When a pair made of Ti incorporated on the Si sublattice and Mg incorporated on the Si sublattice in beta-silicon nitride (net spin 0 μB at charge 0 and 1 μB at charge -1, in a metastable form at charge -1) is calculated with HISS (remark: from an extrapolated curve; such values missed their lab check), the reorganisation energy λ for q = 0, starting at the q = -1 equilibrium geometry is 2.36 eV.

When Cu incorporated on the Al sublattice in rhombohedral lanthanum aluminate (R-3c, rhombohedral) (net spin 0 μB at charge +2 and 1 μB at charge +1) is calculated with HISS (remark: the spin is unsure; a lower electronic state was found; such values missed their lab check), the reorganisation energy λ for q = +2, starting at the q = +1 equilibrium geometry is 0.85 eV, the S$_{HR}$ in charge state +2, from the geometry of charge state +1 is 17, the effective phonon frequency ħΩ for charge state +2 in the +2/+1 configuration coordinate diagram is 40 meV, the reorganisation energy λ for q = +1, starting at the q = +2 equilibrium geometry is 1.00 eV, the S$_{HR}$ in charge state +1, from the geometry of charge state +2 is 20 and the effective phonon frequency ħΩ for charge state +1 in the +2/+1 configuration coordinate diagram is 43 meV.

We ran HISS on a pair made of an O vacancy and Zr incorporated on the Ga sublattice in β-gallium oxide (on the Ga site with 6 O neighbours at a mean 2.00 Å and the O site with 4 Ga neighbours at a mean 2.01 Å, net spin 1 μB at charge +2 and 0 μB at charge +1, in a metastable form at charge +2 and +1) (remark: one charge is never the lowest (negative U); the pair isn't bound at some charges; such values missed their lab check) and found that its reorganisation energy λ for q = +2, starting at the q = +1 equilibrium geometry is 1.34 eV, its S$_{HR}$ in charge state +2, from the geometry of charge state +1 is 45, its effective phonon frequency ħΩ for charge state +2 in the +2/+1 configuration coordinate diagram is 25 meV, its reorganisation energy λ for q = +1, starting at the q = +2 equilibrium geometry is 1.35 eV, its S$_{HR}$ in charge state +1, from the geometry of charge state +2 is 41 and its effective phonon frequency ħΩ for charge state +1 in the +2/+1 configuration coordinate diagram is 29 meV.

We ran r2SCAN on a pair made of a H interstitial defect and Ta incorporated on the Hf sublattice in ordered Hf$_{0.5}$Zr$_{0.5}$O$_{2}$ (Pc, monoclinic) (net spin 0 μB at charge 0 and 1 μB at charge -1, in a metastable form at charge -1) (remark: such values missed their lab check) and found that its reorganisation energy λ for q = 0, starting at the q = -1 equilibrium geometry is 0.78 eV, its S$_{HR}$ in charge state 0, from the geometry of charge state -1 is 15, its effective phonon frequency ħΩ for charge state 0 in the 0/-1 configuration coordinate diagram is 44 meV and its effective phonon frequency ħΩ for charge state -1 in the 0/-1 configuration coordinate diagram is 42 meV.

We ran HSE06 on a pair made of a Si-on-C antisite defect and Al incorporated on the Si sublattice in 4H-silicon carbide (P6$_{3}$mc, hexagonal) (on the quasi-cubic site of C and the quasi-cubic site of Si, net spin 0 μB at charge +1 and 1 μB at charge 0) (remark: such values missed their lab check) and found that its reorganisation energy λ for q = +1, starting at the q = 0 equilibrium geometry is 0.46 eV, its S$_{HR}$ in charge state +1, from the geometry of charge state 0 is 11, its effective phonon frequency ħΩ for charge state +1 in the +1/0 configuration coordinate diagram is 36 meV, its reorganisation energy λ for q = 0, starting at the q = +1 equilibrium geometry is 0.50 eV, its S$_{HR}$ in charge state 0, from the geometry of charge state +1 is 12 and its effective phonon frequency ħΩ for charge state 0 in the +1/0 configuration coordinate diagram is 37 meV.

We ran r2SCAN on a pair made of Lu incorporated on the Hf sublattice and Lu incorporated on the Hf sublattice in baddeleyite-type hafnium oxide (net spin 0 μB at charge 0 and 1 μB at charge -1, in a metastable form at charge -1) (remark: one charge is never the lowest (negative U); such values missed their lab check) and found that its reorganisation energy λ for q = -1, starting at the q = 0 equilibrium geometry is 4.21 eV.

We ran r2SCAN on vanadium (V, which isn't a vacancy) on B's site in BN (F-43m) (net spin 1 μB at charge +1 and 2 μB at charge 0) (remark: such values missed their lab check) and found that its reorganisation energy λ for q = +1, starting at the q = 0 equilibrium geometry is 0.48 eV, its S$_{HR}$ in charge state +1, from the geometry of charge state 0 is 4.1, its effective phonon frequency ħΩ for charge state +1 in the +1/0 configuration coordinate diagram is 104 meV, its reorganisation energy λ for q = 0, starting at the q = +1 equilibrium geometry is 0.51 eV, its S$_{HR}$ in charge state 0, from the geometry of charge state +1 is 4.2 and its effective phonon frequency ħΩ for charge state 0 in the +1/0 configuration coordinate diagram is 108 meV.

When Ti incorporated on the W sublattice in tungstenite (tungsten disulfide) (P6$_{3}$/mmc, hexagonal) (net spin 1 μB at charge -1 and 0 μB at charge -2) is calculated with HSE06 (remark: an unsure charge correction; such values missed their lab check), the reorganisation energy λ for q = -1, starting at the q = -2 equilibrium geometry is 0.02 eV, the S$_{HR}$ in charge state -1, from the geometry of charge state -2 is 0.92, the effective phonon frequency ħΩ for charge state -1 in the -1/-2 configuration coordinate diagram is 22 meV, the reorganisation energy λ for q = -2, starting at the q = -1 equilibrium geometry is 0.02 eV, the S$_{HR}$ in charge state -2, from the geometry of charge state -1 is 0.94 and the effective phonon frequency ħΩ for charge state -2 in the -1/-2 configuration coordinate diagram is 23 meV.

We ran HSE06 on Ta incorporated on the Ga sublattice in CuAu-type In$_{0.5}$Ga$_{0.5}$As (net spin 0 μB at charge +2 and 1 μB at charge +1) (remark: such values missed their lab check) and found that its reorganisation energy λ for q = +2, starting at the q = +1 equilibrium geometry is 0.13 eV, its S$_{HR}$ in charge state +2, from the geometry of charge state +1 is 6.0, its effective phonon frequency ħΩ for charge state +2 in the +2/+1 configuration coordinate diagram is 20 meV, its reorganisation energy λ for q = +1, starting at the q = +2 equilibrium geometry is 0.13 eV, its S$_{HR}$ in charge state +1, from the geometry of charge state +2 is 5.8 and its effective phonon frequency ħΩ for charge state +1 in the +2/+1 configuration coordinate diagram is 21 meV.

When vanadium (V, which isn't a vacancy) on Al's site in alpha-Al2O3 (R-3c) (net spin 1 μB at charge +1 and 2 μB at charge 0) is calculated with HSE06 (remark: such values missed their lab check), the reorganisation energy λ for q = +1, starting at the q = 0 equilibrium geometry is 1.19 eV, the S$_{HR}$ in charge state +1, from the geometry of charge state 0 is 14, the effective phonon frequency ħΩ for charge state +1 in the +1/0 configuration coordinate diagram is 77 meV, the reorganisation energy λ for q = 0, starting at the q = +1 equilibrium geometry is 1.28 eV, the S$_{HR}$ in charge state 0, from the geometry of charge state +1 is 15 and the effective phonon frequency ħΩ for charge state 0 in the +1/0 configuration coordinate diagram is 77 meV.

We ran DD-r²SCAN on a pair made of an O interstitial and Zr incorporated on the Si sublattice in alpha-quartz silica (net spin 1 μB at charge +1 and 0 μB at charge 0) (remark: it has rearranged away from the named sites; such values missed their lab check) and found that its reorganisation energy λ for q = +1, starting at the q = 0 equilibrium geometry is 2.14 eV and its reorganisation energy λ for q = 0, starting at the q = +1 equilibrium geometry is 3.16 eV.

When Ir incorporated on the In sublattice in c-indium oxide (on the In site with 6 O neighbours at a mean 2.18 Å, net spin 3 μB at charge +3 and 2 μB at charge +2) is calculated with DD-r²SCAN (remark: such values missed their lab check), the reorganisation energy λ for q = +3, starting at the q = +2 equilibrium geometry is 0.73 eV, the S$_{HR}$ in charge state +3, from the geometry of charge state +2 is 17, the effective phonon frequency ħΩ for charge state +3 in the +3/+2 configuration coordinate diagram is 36 meV, the reorganisation energy λ for q = +2, starting at the q = +3 equilibrium geometry is 0.76 eV, the S$_{HR}$ in charge state +2, from the geometry of charge state +3 is 17 and the effective phonon frequency ħΩ for charge state +2 in the +3/+2 configuration coordinate diagram is 38 meV.

We ran DD-r²SCAN on a pair made of an Al vacancy and Mg incorporated on the Al sublattice in wurtzite aluminum nitride (P6$_{3}$mc, hexagonal) (net spin 3 μB at charge -1 and 2 μB at charge -2) (remark: the spin is unsure; the pair isn't bound at some charges; such values missed their lab check) and found that its reorganisation energy λ for q = -1, starting at the q = -2 equilibrium geometry is 0.69 eV, its S$_{HR}$ in charge state -1, from the geometry of charge state -2 is 10, its effective phonon frequency ħΩ for charge state -1 in the -1/-2 configuration coordinate diagram is 58 meV, its reorganisation energy λ for q = -2, starting at the q = -1 equilibrium geometry is 0.74 eV, its S$_{HR}$ in charge state -2, from the geometry of charge state -1 is 11 and its effective phonon frequency ħΩ for charge state -2 in the -1/-2 configuration coordinate diagram is 61 meV.

We ran r2SCAN on Pt incorporated on the Ti sublattice in rutile titanium dioxide (net spin 1 μB at charge -1 and 0 μB at charge -2) (remark: the spin is unsure; depends on the cell's size; such values missed their lab check) and found that its reorganisation energy λ for q = -1, starting at the q = -2 equilibrium geometry is 0.32 eV, its S$_{HR}$ in charge state -1, from the geometry of charge state -2 is 5.0, its effective phonon frequency ħΩ for charge state -1 in the -1/-2 configuration coordinate diagram is 27 meV, its reorganisation energy λ for q = -2, starting at the q = -1 equilibrium geometry is 0.30 eV, its S$_{HR}$ in charge state -2, from the geometry of charge state -1 is 4.4 and its effective phonon frequency ħΩ for charge state -2 in the -1/-2 configuration coordinate diagram is 23 meV.

We ran DD-r²SCAN on a Zr interstitial in monoclinic zirconia (net spin 0 μB at charge +4 and 1 μB at charge +3) (remark: an unsure charge correction; such values missed their lab check) and found that its reorganisation energy λ for q = +4, starting at the q = +3 equilibrium geometry is 0.87 eV, its S$_{HR}$ in charge state +4, from the geometry of charge state +3 is 16, its effective phonon frequency ħΩ for charge state +4 in the +4/+3 configuration coordinate diagram is 47 meV, its reorganisation energy λ for q = +3, starting at the q = +4 equilibrium geometry is 0.88 eV, its S$_{HR}$ in charge state +3, from the geometry of charge state +4 is 16 and its effective phonon frequency ħΩ for charge state +3 in the +4/+3 configuration coordinate diagram is 47 meV.

We ran HISS on a pair made of an O vacancy and In incorporated on the Zn sublattice in zincite (zinc oxide) (net spin 0 μB at charge +3 and 1 μB at charge +2, in a metastable form at charge +3) (remark: one charge is never the lowest (negative U); the pair isn't bound at some charges; such values missed their lab check) and found that its reorganisation energy λ for q = +3, starting at the q = +2 equilibrium geometry is 1.18 eV and its reorganisation energy λ for q = +2, starting at the q = +3 equilibrium geometry is 1.56 eV.

When Cu incorporated on the Ti sublattice in antiferrodistortive strontium titanate (net spin 2 μB at charge -1 and 1 μB at charge -2) is calculated with HSE06 (remark: depends on the cell's size; may include a distortion of the host itself; such values missed their lab check), the reorganisation energy λ for q = -1, starting at the q = -2 equilibrium geometry is 0.95 eV, the S$_{HR}$ in charge state -1, from the geometry of charge state -2 is 25, the effective phonon frequency ħΩ for charge state -1 in the -1/-2 configuration coordinate diagram is 30 meV, the reorganisation energy λ for q = -2, starting at the q = -1 equilibrium geometry is 1.02 eV, the S$_{HR}$ in charge state -2, from the geometry of charge state -1 is 25 and the effective phonon frequency ħΩ for charge state -2 in the -1/-2 configuration coordinate diagram is 32 meV.

We ran r2SCAN on a pair made of a Ga vacancy and Si incorporated on the Ga sublattice in IGZO (P2/m, monoclinic) (with its cations ordered, net spin 1 μB at charge +1 and 0 μB at charge 0) (remark: one charge is never the lowest (negative U); the spin is unsure; such values missed their lab check) and found that its reorganisation energy λ for q = +1, starting at the q = 0 equilibrium geometry is 0.76 eV, its S$_{HR}$ in charge state +1, from the geometry of charge state 0 is 31, its effective phonon frequency ħΩ for charge state +1 in the +1/0 configuration coordinate diagram is 18 meV, its reorganisation energy λ for q = 0, starting at the q = +1 equilibrium geometry is 1.34 eV, its S$_{HR}$ in charge state 0, from the geometry of charge state +1 is 58 and its effective phonon frequency ħΩ for charge state 0 in the +1/0 configuration coordinate diagram is 20 meV.

We ran DD-r²SCAN on a pair made of substitutional Pt and substitutional Bi in diamond cubic silicon (net spin 0 μB at charge +1 and 1 μB at charge 0) (remark: the spin is unsure; such values missed their lab check) and found that its reorganisation energy λ for q = +1, starting at the q = 0 equilibrium geometry is 0.21 eV and its reorganisation energy λ for q = 0, starting at the q = +1 equilibrium geometry is 0.18 eV.

When a vacancy of Si in ZrSiO4 (I41/amd) (net spin 1 μB at charge -1 and 0 μB at charge -2, in a metastable form at charge -1) is calculated with r2SCAN (remark: one charge is never the lowest (negative U); such values missed their lab check), the reorganisation energy λ for q = -1, starting at the q = -2 equilibrium geometry is 1.38 eV, the S$_{HR}$ in charge state -1, from the geometry of charge state -2 is 44, the effective phonon frequency ħΩ for charge state -1 in the -1/-2 configuration coordinate diagram is 27 meV, the reorganisation energy λ for q = -2, starting at the q = -1 equilibrium geometry is 1.64 eV, the S$_{HR}$ in charge state -2, from the geometry of charge state -1 is 41 and the effective phonon frequency ħΩ for charge state -2 in the -1/-2 configuration coordinate diagram is 35 meV.

We ran r2SCAN on F incorporated on the Te sublattice in zincblende cadmium telluride (net spin 1 μB at charge 0 and 0 μB at charge -1) (remark: one charge is never the lowest (negative U); it has rearranged away from the named sites; such values missed their lab check) and found that its reorganisation energy λ for q = 0, starting at the q = -1 equilibrium geometry is 0.44 eV and its reorganisation energy λ for q = -1, starting at the q = 0 equilibrium geometry is 0.61 eV.

When Ir incorporated on the Ga sublattice in zincblende gallium arsenide (net spin 1 μB at charge +1 and 2 μB at charge 0) is calculated with HSE06 (remark: the spin is unsure; such values missed their lab check), the reorganisation energy λ for q = +1, starting at the q = 0 equilibrium geometry is 0.14 eV, the S$_{HR}$ in charge state +1, from the geometry of charge state 0 is 11, the effective phonon frequency ħΩ for charge state +1 in the +1/0 configuration coordinate diagram is 13 meV, the reorganisation energy λ for q = 0, starting at the q = +1 equilibrium geometry is 0.15 eV, the S$_{HR}$ in charge state 0, from the geometry of charge state +1 is 10 and the effective phonon frequency ħΩ for charge state 0 in the +1/0 configuration coordinate diagram is 13 meV.

When Sb incorporated on the Hf sublattice in hafnium silicate (I4$_{1}$/amd, tetragonal) (net spin 1 μB at charge -2 and 0 μB at charge -3) is calculated with r2SCAN (remark: one charge is never the lowest (negative U); a lower electronic state was found; such values missed their lab check), the reorganisation energy λ for q = -2, starting at the q = -3 equilibrium geometry is 2.48 eV and the reorganisation energy λ for q = -3, starting at the q = -2 equilibrium geometry is 1.31 eV.

We ran HISS on an Al vacancy in zincblende aluminum arsenide (F-43m, cubic) (net spin 2 μB at charge +1 and 3 μB at charge 0, in a metastable form at charge +1) (remark: the same atoms are lower as another defect; may be a broken-symmetry spin state; the spin is unsure; such values missed their lab check) and found that its reorganisation energy λ for q = +1, starting at the q = 0 equilibrium geometry is 0.26 eV, its S$_{HR}$ in charge state +1, from the geometry of charge state 0 is 20, its effective phonon frequency ħΩ for charge state +1 in the +1/0 configuration coordinate diagram is 12 meV, its reorganisation energy λ for q = 0, starting at the q = +1 equilibrium geometry is 0.27 eV, its S$_{HR}$ in charge state 0, from the geometry of charge state +1 is 21 and its effective phonon frequency ħΩ for charge state 0 in the +1/0 configuration coordinate diagram is 11 meV.

When Si on C's site next to a vacancy of C in C (Fd-3m) (net spin 1 μB at charge -1 and 0 μB at charge -2) is calculated with HSE06 (remark: such values missed their lab check), the reorganisation energy λ for q = -1, starting at the q = -2 equilibrium geometry is 0.08 eV, the S$_{HR}$ in charge state -1, from the geometry of charge state -2 is 0.81, the effective phonon frequency ħΩ for charge state -1 in the -1/-2 configuration coordinate diagram is 98 meV, the reorganisation energy λ for q = -2, starting at the q = -1 equilibrium geometry is 0.08 eV, the S$_{HR}$ in charge state -2, from the geometry of charge state -1 is 0.81 and the effective phonon frequency ħΩ for charge state -2 in the -1/-2 configuration coordinate diagram is 101 meV.

We ran HSE06 on Re on Sn's site in rutile SnO2 (P42/mnm) (net spin 1 μB at charge +2 and 2 μB at charge +1) (remark: such values missed their lab check) and found that its reorganisation energy λ for q = +2, starting at the q = +1 equilibrium geometry is 0.86 eV, its S$_{HR}$ in charge state +2, from the geometry of charge state +1 is 15, its effective phonon frequency ħΩ for charge state +2 in the +2/+1 configuration coordinate diagram is 50 meV, its reorganisation energy λ for q = +1, starting at the q = +2 equilibrium geometry is 0.82 eV, its S$_{HR}$ in charge state +1, from the geometry of charge state +2 is 15 and its effective phonon frequency ħΩ for charge state +1 in the +2/+1 configuration coordinate diagram is 48 meV.

When Fe incorporated on the Si sublattice in sinoite (disilicon dinitride oxide) (net spin 3 μB at charge +1 and 4 μB at charge 0) is calculated with DD-r²SCAN (remark: the spin is unsure; such values missed their lab check), the reorganisation energy λ for q = +1, starting at the q = 0 equilibrium geometry is 0.87 eV, the S$_{HR}$ in charge state +1, from the geometry of charge state 0 is 12, the effective phonon frequency ħΩ for charge state +1 in the +1/0 configuration coordinate diagram is 61 meV, the reorganisation energy λ for q = 0, starting at the q = +1 equilibrium geometry is 0.98 eV, the S$_{HR}$ in charge state 0, from the geometry of charge state +1 is 13 and the effective phonon frequency ħΩ for charge state 0 in the +1/0 configuration coordinate diagram is 69 meV.

We ran r2SCAN on F incorporated on the O sublattice in alpha-beryllium oxide (net spin 1 μB at charge -2 and 0 μB at charge -3, in a metastable form at charge -3) (remark: one charge is never the lowest (negative U); such values missed their lab check) and found that its reorganisation energy λ for q = -2, starting at the q = -3 equilibrium geometry is 1.67 eV, its S$_{HR}$ in charge state -2, from the geometry of charge state -3 is 31, its effective phonon frequency ħΩ for charge state -2 in the -2/-3 configuration coordinate diagram is 46 meV, its reorganisation energy λ for q = -3, starting at the q = -2 equilibrium geometry is 1.90 eV, its S$_{HR}$ in charge state -3, from the geometry of charge state -2 is 32 and its effective phonon frequency ħΩ for charge state -3 in the -2/-3 configuration coordinate diagram is 53 meV.

We ran HISS on Ni on Mg's site in MgO (Fm-3m) (net spin 1 μB at charge +1 and 2 μB at charge 0) (remark: such values missed their lab check) and found that its reorganisation energy λ for q = +1, starting at the q = 0 equilibrium geometry is 1.44 eV, its S$_{HR}$ in charge state +1, from the geometry of charge state 0 is 21, its effective phonon frequency ħΩ for charge state +1 in the +1/0 configuration coordinate diagram is 63 meV, its reorganisation energy λ for q = 0, starting at the q = +1 equilibrium geometry is 1.74 eV, its S$_{HR}$ in charge state 0, from the geometry of charge state +1 is 25 and its effective phonon frequency ħΩ for charge state 0 in the +1/0 configuration coordinate diagram is 63 meV.

We ran DD-r²SCAN on N incorporated on the O sublattice in cubic yttrium oxide (net spin 1 μB at charge +2 and 0 μB at charge +1) (remark: one charge is never the lowest (negative U); the spin is unsure; such values missed their lab check) and found that its reorganisation energy λ for q = +2, starting at the q = +1 equilibrium geometry is 1.39 eV, its S$_{HR}$ in charge state +2, from the geometry of charge state +1 is 27, its effective phonon frequency ħΩ for charge state +2 in the +2/+1 configuration coordinate diagram is 47 meV, its reorganisation energy λ for q = +1, starting at the q = +2 equilibrium geometry is 1.33 eV, its S$_{HR}$ in charge state +1, from the geometry of charge state +2 is 29 and its effective phonon frequency ħΩ for charge state +1 in the +2/+1 configuration coordinate diagram is 41 meV.

When Zr incorporated on the B sublattice in zincblende boron phosphide is calculated with r²SCAN with HSE06 band edges (remark: unreliable, as a larger cell changes the relaxation energy greatly; this method missed its lab check on levels), the relaxation energy for hole capture in charge state 0 is 0.55 eV.

When vanadium incorporated on the Ge sublattice in rutile germanium dioxide (net spin 0 μB at charge +1 and 1 μB at charge 0) is calculated with DD-r²SCAN (remark: such values missed their lab check), the reorganisation energy λ for q = +1, starting at the q = 0 equilibrium geometry is 0.90 eV, the S$_{HR}$ in charge state +1, from the geometry of charge state 0 is 19, the effective phonon frequency ħΩ for charge state +1 in the +1/0 configuration coordinate diagram is 37 meV, the reorganisation energy λ for q = 0, starting at the q = +1 equilibrium geometry is 1.17 eV, the S$_{HR}$ in charge state 0, from the geometry of charge state +1 is 24 and the effective phonon frequency ħΩ for charge state 0 in the +1/0 configuration coordinate diagram is 41 meV.